First-principles data

According to LAK, C2 Hf5 N3 in C2/m (-4.5% equibiaxial strain in (001)) has a D(E) averaged from about 0.2 eV below to about 0.2 eV above EF of 0.216 states/eV per atom.